Simulation summary

We ran PBEsol on Sc₃Ta₂N₆ in #12 and found that its crystallographic density D_x is 7.68 g cm⁻³ and its total DOS at the Fermi energy is 0.19 per eV per atom.